Simulation summary

* Pca2₁ Hf₀.₅Zr₀.₅O₂ with 18.8% Eu on cation sites, compensated by vacancies on 4.69% of O sites, relaxed lattice parameters and positions (zero stress), one Hf₁₃Zr₁₃Eu₆O₆₁ SQS, no configurational averaging: PBEsol (remark: not checked against measurements; the polar phase is strongly distorted; a more distorted form of the stress-free polar phase is lower) lattice constant a 5.250 Å, lattice constant b 5.138 Å, lattice constant c 5.149 Å